Compound  Symmetry  System  Theory  Result
CuSiP2  I-42d, #122  +1.2% (001) biaxial strain  PET-OMat-S (machine-learned potential)  V/N 18.2 Å^3/atom
ordered NbS1.5Se0.5  P-6m2, #187  -  GFN1-xTB (tight binding)  V/N 16.4 Å^3/atom
ZrPbPBr  -  sheet, +2.4% biaxial strain in its plane  PBE  WF 4.17 eV
SrAl2PbO6  Imm2, #44  -  MACE-MPA-0 (machine-learned potential)  enthalpy of formation -2.44 eV per atom
NbWS3Te  P3m1, #156  -3% (0001) biaxial strain  LDA  electronic DOS in a window of about ±0.2 eV centered on the Fermi energy 0.327 states/eV per atom
YSc3Al2N6  C2, #5  +1% (001) biaxial strain  PBE  theoretical bandgap 0.56 eV
Co2AlPb2  P-3m1, #164  -1% (0001) biaxial strain  LDA  V/N 18.0 Å^3/atom
Sc3BAl2N6  Amm2, #38  -  HSE06  theoretical bandgap 1.98 eV